Simulation summary

Cd4ZnSe5 (space group I-4m2) by Stillinger-Weber (force field) (remark: without LO-TO splitting) -> highest-frequency Γ mode without LO–TO splitting 306 cm^-1